{"formula": "low-density a-InGaZnO4 model with ρ = 5.53 g·cm⁻³", "case": "O atom (bonded to 1 In and 2 Ga; 1.68 Å from the defect) at interstitial H (charge +1; as a hydroxyl; nearest metals Ga at 2.4 Å, Ga at 2.5 Å, In at 2.7 Å, Ga at 2.8 Å and In at 3.5 Å)", "xc": "r2SCAN meta-GGA", "remark": "not checked against measurements; a learned potential made the glass; without the cell's charged background, about 0.2 eV higher per unit of positive charge; with the core hole its sign may differ", "O 1s binding energy shift without final-state effects, relative to the O average in the defect-free film [eV]": 0.62, "O 1s BE shift (initial state only, same atom, defective minus pristine) [eV]": 0.70}